Simulation summary

| formula | symmetry | method | result |
|---|---|---|---|
| Pd3Bi2S2 | I213 | SCAN+rVV10 | D(E) averaged from about 0.4 eV below to about 0.4 eV above EF 0.259 states/eV per atom |
| TiAlCu6 | Pmm2 | r²SCAN | D(E) averaged from about 0.4 eV below to about 0.4 eV above EF 0.430 states/eV per atom; E_mix (ref. TiCu3 and AlCu3, both Pmmn) 28.69 meV per atom |